Compound, Symmetry, Functional, Theoretical band gap [eV]
cubic CsRbTl₂I₆, Fm3̄m, HSE06, 0.00